{"compound": "rhombohedral Al3Ni4Zr", "space_group": "No. 166", "method": "DFT-r2SCAN", "interband contribution to ε2 at 3 eV": 9.2, "interband contribution to ε2 at 5 eV": 8.7}
{"compound": "Zr3SnC2", "space_group": "P63/mmc", "method": "DFT-r2SCAN", "interband contribution to ε2 at 3 eV": 14, "interband contribution to ε2 at 5 eV": 10}
{"compound": "Pt6GaSn", "space_group": "P4/mmm", "method": "DFT-r2SCAN", "interband contribution to ε2 at 0.5 eV": 11, "interband contribution to ε2 at 0.75 eV": 17, "interband contribution to ε2 at 1 eV": 24, "interband contribution to ε2 at 1.25 eV": 31, "interband contribution to ε2 at 1.5 eV": 32, "interband contribution to ε2 at 2 eV": 46}
{"compound": "cubic Al2Sc6N", "space_group": "No. 225", "method": "DFT-r2SCAN", "interband contribution to ε2 at 3 eV": 9.1, "interband contribution to ε2 at 5 eV": 8.0}
{"compound": "tetragonal InPd14Sb", "space_group": "No. 123", "method": "DFT-r2SCAN", "interband contribution to ε2 at 0.5 eV": 106, "interband contribution to ε2 at 0.75 eV": 58, "interband contribution to ε2 at 1 eV": 43, "interband contribution to ε2 at 1.25 eV": 33, "interband contribution to ε2 at 1.5 eV": 28, "interband contribution to ε2 at 2 eV": 18}
{"compound": "SrCuSn6", "space_group": "P4/mmm", "method": "DFT-r2SCAN", "interband contribution to ε2 at 0.5 eV": 95, "interband contribution to ε2 at 0.75 eV": 64, "interband contribution to ε2 at 1 eV": 54, "interband contribution to ε2 at 1.25 eV": 46, "interband contribution to ε2 at 1.5 eV": 39, "interband contribution to ε2 at 2 eV": 25}
{"compound": "rhombohedral MoV3Ta2", "space_group": "No. 166", "method": "DFT-r2SCAN", "interband contribution to ε2 at 3 eV": 20, "interband contribution to ε2 at 5 eV": 17}
{"compound": "cubic InZn7", "space_group": "No. 225", "method": "DFT-r2SCAN", "interband contribution to ε2 at 3 eV": 10, "interband contribution to ε2 at 5 eV": 1.2}
{"compound": "orthorhombic Pt3BaGeSi", "space_group": "No. 63", "method": "DFT-r2SCAN", "interband contribution to ε2 at 0.5 eV": 28, "interband contribution to ε2 at 0.75 eV": 21, "interband contribution to ε2 at 1 eV": 18, "interband contribution to ε2 at 1.25 eV": 16, "interband contribution to ε2 at 1.5 eV": 11, "interband contribution to ε2 at 2 eV": 11}
{"compound": "Sc4In3Al", "space_group": "P4/mmm", "method": "DFT-r2SCAN", "interband contribution to ε2 at 3 eV": 15, "interband contribution to ε2 at 5 eV": 11}
{"compound": "hexagonal Al2Ba", "space_group": "No. 191", "method": "DFT-r2SCAN", "interband contribution to ε2 at 0.5 eV": 30, "interband contribution to ε2 at 0.75 eV": 23, "interband contribution to ε2 at 1 eV": 28, "interband contribution to ε2 at 1.25 eV": 17, "interband contribution to ε2 at 1.5 eV": 11, "interband contribution to ε2 at 2 eV": 4.4}
{"compound": "Ti8MnCu3", "space_group": "P4/mmm", "method": "DFT-r2SCAN", "interband contribution to ε2 at 0.5 eV": 76, "interband contribution to ε2 at 0.75 eV": 47, "interband contribution to ε2 at 1 eV": 36, "interband contribution to ε2 at 1.25 eV": 35, "interband contribution to ε2 at 1.5 eV": 30, "interband contribution to ε2 at 2 eV": 27}
{"compound": "cubic InAuRh2", "space_group": "No. 225", "method": "DFT-r2SCAN", "interband contribution to ε2 at 0.5 eV": 26, "interband contribution to ε2 at 0.75 eV": 36, "interband contribution to ε2 at 1 eV": 36, "interband contribution to ε2 at 1.25 eV": 26, "interband contribution to ε2 at 1.5 eV": 25, "interband contribution to ε2 at 2 eV": 19}
{"compound": "orthorhombic InAuMgCa", "space_group": "No. 36", "method": "DFT-r2SCAN", "interband contribution to ε2 at 0.5 eV": 44, "interband contribution to ε2 at 0.75 eV": 42, "interband contribution to ε2 at 1 eV": 35, "interband contribution to ε2 at 1.25 eV": 26, "interband contribution to ε2 at 1.5 eV": 18, "interband contribution to ε2 at 2 eV": 18}
{"compound": "trigonal Mo2W", "space_group": "No. 164", "method": "DFT-r2SCAN", "interband contribution to ε2 at 3 eV": 24, "interband contribution to ε2 at 5 eV": 29}
{"compound": "Mg3PdIn2", "space_group": "Cmmm", "method": "DFT-r2SCAN", "interband contribution to ε2 at 3 eV": 7.1, "interband contribution to ε2 at 5 eV": 2.9}
{"compound": "tetragonal Rh3La2GeSi4", "space_group": "No. 115", "method": "DFT-r2SCAN", "interband contribution to ε2 at 0.5 eV": 74, "interband contribution to ε2 at 0.75 eV": 40, "interband contribution to ε2 at 1 eV": 27, "interband contribution to ε2 at 1.25 eV": 28, "interband contribution to ε2 at 1.5 eV": 22, "interband contribution to ε2 at 2 eV": 13}
{"compound": "Sc2ZrB6", "space_group": "P6/mmm", "method": "DFT-r2SCAN", "interband contribution to ε2 at 3 eV": 13, "interband contribution to ε2 at 5 eV": 7.5}
{"compound": "NiSn4", "space_group": "P4/mmm", "method": "DFT-r2SCAN", "interband contribution to ε2 at 0.5 eV": 70, "interband contribution to ε2 at 0.75 eV": 57, "interband contribution to ε2 at 1 eV": 35, "interband contribution to ε2 at 1.25 eV": 42, "interband contribution to ε2 at 1.5 eV": 37, "interband contribution to ε2 at 2 eV": 22}
{"compound": "AgGaAl5", "space_group": "P4/mmm", "method": "DFT-r2SCAN", "interband contribution to ε2 at 3 eV": 9.7, "interband contribution to ε2 at 5 eV": 1.9}
{"compound": "Sr4CaAl9", "space_group": "R-3m", "method": "DFT-r2SCAN", "interband contribution to ε2 at 3 eV": 14, "interband contribution to ε2 at 5 eV": 4.8}
{"compound": "BaBi3", "space_group": "Pm-3m", "method": "r2SCAN+rVV10", "interband contribution to ε2 at 3 eV": 6.8, "interband contribution to ε2 at 5 eV": 4.0}
{"compound": "SrRh2SiP", "space_group": "I4mm", "method": "DFT-r2SCAN", "interband contribution to ε2 at 0.5 eV": 42, "interband contribution to ε2 at 0.75 eV": 27, "interband contribution to ε2 at 1 eV": 20, "interband contribution to ε2 at 1.25 eV": 16, "interband contribution to ε2 at 1.5 eV": 14, "interband contribution to ε2 at 2 eV": 15}
{"compound": "hexagonal Zn3RhSc3Ge2", "space_group": "No. 189", "method": "DFT-r2SCAN", "interband contribution to ε2 at 0.5 eV": 34, "interband contribution to ε2 at 0.75 eV": 35, "interband contribution to ε2 at 1 eV": 31, "interband contribution to ε2 at 1.25 eV": 26, "interband contribution to ε2 at 1.5 eV": 22, "interband contribution to ε2 at 2 eV": 16}
{"compound": "orthorhombic Zn8CuIr2", "space_group": "No. 71", "method": "DFT-r2SCAN", "interband contribution to ε2 at 0.5 eV": 89, "interband contribution to ε2 at 0.75 eV": 53, "interband contribution to ε2 at 1 eV": 32, "interband contribution to ε2 at 1.25 eV": 21, "interband contribution to ε2 at 1.5 eV": 27, "interband contribution to ε2 at 2 eV": 18}
{"compound": "cubic InCu6Y12", "space_group": "No. 204", "method": "DFT-r2SCAN", "interband contribution to ε2 at 3 eV": 7.9, "interband contribution to ε2 at 5 eV": 5.7}
{"compound": "La8PtSe4S3", "space_group": "R-3m", "method": "r2SCAN+rVV10", "interband contribution to ε2 at 0.5 eV": 50, "interband contribution to ε2 at 0.75 eV": 36, "interband contribution to ε2 at 1 eV": 33, "interband contribution to ε2 at 1.25 eV": 13, "interband contribution to ε2 at 1.5 eV": 7.4, "interband contribution to ε2 at 2 eV": 3.5}
{"compound": "orthorhombic BiLa4NSe2", "space_group": "No. 63", "method": "r2SCAN+rVV10", "interband contribution to ε2 at 0.5 eV": 38, "interband contribution to ε2 at 0.75 eV": 10, "interband contribution to ε2 at 1 eV": 8.3, "interband contribution to ε2 at 1.25 eV": 5.9, "interband contribution to ε2 at 1.5 eV": 4.3, "interband contribution to ε2 at 2 eV": 5.6}
{"compound": "tetragonal Ir4ZrLa2Ge3", "space_group": "No. 115", "method": "DFT-r2SCAN", "interband contribution to ε2 at 3 eV": 17, "interband contribution to ε2 at 5 eV": 11}
{"compound": "hexagonal InPt3", "space_group": "No. 194", "method": "DFT-r2SCAN", "interband contribution to ε2 at 3 eV": 13, "interband contribution to ε2 at 5 eV": 5.3}
{"compound": "hexagonal PbZnBa", "space_group": "No. 194", "method": "DFT-r2SCAN", "interband contribution to ε2 at 0.5 eV": 14, "interband contribution to ε2 at 0.75 eV": 14, "interband contribution to ε2 at 1 eV": 18, "interband contribution to ε2 at 1.25 eV": 33, "interband contribution to ε2 at 1.5 eV": 30, "interband contribution to ε2 at 2 eV": 12}
{"compound": "cubic Mn2Ta", "space_group": "No. 227", "method": "DFT-r2SCAN", "interband contribution to ε2 at 3 eV": 22, "interband contribution to ε2 at 5 eV": 11}